First-principles data

zircon-type YAsO4 in I41/amd, temperature: 300 by Boltzmann equation in PET-MAD, on a structure that the potential relaxed and DFT didn't -> κC/(κP + κC) at room temperature (phonon BTE, ML potential) 2.78 %, relative contribution of four-phonon processes to the scattering of heat-carrying modes at room temperature, from the Boltzmann transport equation with a machine-learned potential 6.0 %, phonon MFP at 50% of cumulative κL at room temperature from the Boltzmann transport equation with an MLIP 36.1 nm, aa component of the lattice thermal conductivity tensor at room temperature (phonon Boltzmann equation, ML interatomic potential) 10.71 W/mK, κL along b at room temperature (BTE, MLIP) 10.71 W/mK, lattice thermal conductivity along [001] at room temperature obtained by solving the BTE with MLIP force constants 20.03 W/mK
anatase-type TaON, temperature: 300 by Boltzmann equation in PET-MAD, on a structure that the potential relaxed and DFT didn't -> mean lattice thermal conductivity κL at room temperature (BTE, machine learning potential) 7.97 W/mK, lattice contribution to the thermal conductivity at room temperature, maximum over all directions (Boltzmann transport, machine-learnt potential) 10.42 W/mK, smallest eigenvalue of κ_lat (ML potential, phonon BTE, T = 300 K) 3.05 W/mK, κL anisotropy (max/min) at room temperature from the phonon BTE with an ML potential 3.41, κL,avg (300 K, isotopically pure, BTE, MLIP) 7.97 W/mK, mean relative phonon linewidth at room temperature (BTE, machine-learning potential) 3.57 %